Calculated properties

compound  symmetry  system  theory  remark  result
wurtzite GaN  P6<sub>3</sub>mc, hexagonal  Ga vacancy paired with Ga-site Si (V<sub>Ga</sub>–Si<sub>Ga</sub>), charge -1, spin 1/2, about C1 symmetry, nucleus: N with 3 Ga at 1.92 to 1.93 Å, with the most spin  DD-PBE0 on HSE06 geometries  -  a<sub>iso</sub>(¹⁴N) 34.2 MHz; dipolar hyperfine coupling T of ¹⁴N (A∥ = A<sub>iso</sub> + 2T) 37.7 MHz; ¹⁴N quadrupole coupling constant e²qQ/h 3.97 MHz; ∫(ρ↑ − ρ↓) dV over the atom's Voronoi cell 0.824 electrons
sinoite (Si<sub>2</sub>N<sub>2</sub>O)  -  Si-site Cu (Cu<sub>Si</sub>), charge -2, spin 1/2, about C1 symmetry, nucleus: N with 2 Si at 1.64 Å and 1 Cu at 2.02 Å, 2.02 Å from the atom with the most spin  r²SCAN on HSE06 geometries  in a test radical the isotropic part was over 25% off the all-electron value  a<sub>iso</sub>(¹⁴N) 6.55 MHz; dipolar hyperfine coupling T of ¹⁴N (A∥ = A<sub>iso</sub> + 2T) 1.85 MHz
β-Si<sub>3</sub>N<sub>4</sub>  -  N-site P (P<sub>N</sub>), charge +1, spin 1/2, on the N site with 3 Si at a mean 1.73 Å, about C3h symmetry, nucleus: N with 3 Si at 1.71 to 1.74 Å, 2.99 Å from the atom with the most spin, mean of 6 alike  DD-PBE0 on HSE06 geometries  this charge is never the stable one  a<sub>iso</sub>(¹⁴N) 1.49 MHz; dipolar hyperfine coupling T of ¹⁴N (A∥ = A<sub>iso</sub> + 2T) 0.73 MHz; ¹⁴N quadrupole coupling constant e²qQ/h -2.17 MHz; ∫(ρ↑ − ρ↓) dV over the atom's Voronoi cell 0.011 electrons
h-BN  P6<sub>3</sub>/mmc, hexagonal  interstitial H atom paired with an interstitial H atom (H<sub>i</sub>–H<sub>i</sub>), at the measured lattice, charge +1, spin 1/2, about Cs symmetry, nucleus: N with 1 H at 1.03 Å and 3 B at 1.52 to 1.56 Å, 2.28 Å from the atom with the most spin  PBEsol on HSE06 geometries  this charge is never the stable one  a<sub>iso</sub>(¹⁴N) 16.6 MHz; dipolar hyperfine coupling T of ¹⁴N (A∥ = A<sub>iso</sub> + 2T) 1.39 MHz; ¹⁴N quadrupole coupling constant e²qQ/h 1.54 MHz; ∫(ρ↑ − ρ↓) dV over the atom's Voronoi cell 0.024 electrons